formula  symmetry  system  method  remark  result
HfZrO4  Pc  La on Hf's site next to W on Hf's site, polar orthorhombic phase, Hf and Zr in alternate (001) planes, charge +1, atom: Zr with 7 O at 2.01 to 2.30 Å, 3.5 Å from the defect  PBEsol ΔSCF on r²SCAN geometries  such values missed their lab check, which had only other elements  Zr 3d BE shift vs. pristine crystal 0.21 eV
monoclinic ZrO2(010) between TiN(001) electrodes  -  Zr atom (bonded to 4 O at 2.02 to 2.17 Å and 1 N at 2.22 Å; 2.0 Å from the defect's centre; 2.3 Å into the monoclinic ZrO2(010) from the electrode's outer plane) at an O vacancy (2.0 Å into the monoclinic ZrO2(010) from the electrode's outer plane) in a stack  PBEsol ΔSCF on r²SCAN geometries  atoms' shifts narrowly missed their lab check; one small model of the interface; the stack has a lower, rebuilt form; the stack's own moments are left out; without the defect, a final state screened by an electron from the metal, up to 1 eV under the poorly screened one; a final state screened by an electron from the metal, up to 1 eV under the poorly screened one  Zr 3d binding energy shift with respect to the same atom without the defect -0.25 eV; initial-state contribution to the Zr 3d core-level shift relative to the same atom without the defect 0.00 eV; contribution of final-state screening to the zirconium 3d XPS shift compared with the same atom without the defect -0.25 eV